Simulation summary

formula  system  functional  remark  result
bond scission of adsorbed Si₃H₈ that gives SiH₃SiH₂* and SiH₃* on Si-terminated WSi₂(112) with the tetragonal crystal structure  -  rev-vdW-DF2  not checked against measurements  reaction energy (each species adsorbed separately) -1.40 eV
amorphous TiO₂ film surface with an areal OH density of 4.1/nm²  reaction O-H* + Hf(NMe2)4 → O-Hf(NMe2)3* + HNMe2 (Hf(NMe2)4 = tetrakis(dimethylamido)hafnium) at a full inhibitor layer of aniline (bound by aniline + OH* → C6H6N* + H2O; 2.7 per nm²), 1.46 nm² supercell, gas pressure 10 Pa  transition-state theory on HSE06-D3(BJ)//r2SCAN+rVV10  not checked against measurements; a surface atom is drawn up, over an unknown barrier; one patch of a glass that a learned potential made; with estimated vibrations  log10 of the reverse rate constant in s⁻¹ (250 °C) 4.8; Arrhenius activation energy of desorption of the gaseous product (250 °C) 1.40 eV; log10 of the rate constant of desorption of the gaseous product in s⁻¹ (250 °C) 4.5
conversion of [Zr(C₂O₄)(OH)₂(H₂O)₃] to [Zr(C₂O₄)(OH)₃(H₂O)]⁻ in water by H⁺ dissociation coupled with H₂O elimination  ligand, in any protonation state: oxalate  ωB97M-V/SMD//B3LYP-D4 with 12 explicit outer waters  this method missed its lab check; the method's mean absolute error on like measurements is 1.6 log units  pKa at 25 °C 6.0; standard Gibbs energy of reaction at 25 °C 34.2 kJ/mol
a-InGaZnO₄ (cooling rate 3 K/ps)  O atom (bonded to 2 Ga and 1 Zn; 3.58 Å from the defect) at interstitial H (charge -1; as a hydroxyl; nearest metals Zn at 2.3 Å, Ga at 2.3 Å, In at 2.5 Å, Ga at 2.8 Å and In at 2.8 Å)  r2SCAN  not checked against measurements; a learned potential made the glass; it may ionize in a larger cell; metals trap two of the electrons, and in HSE06 such forms are almost never as stable as charge +1; without the cell's charged background, about 0.2 eV higher per unit of positive charge; with the core hole its sign may differ  initial-state O 1s binding-energy shift (relative to its element's mean in the defect-free film) 0.10 eV; initial-state O 1s binding-energy shift (relative to the same atom without the defect) -0.07 eV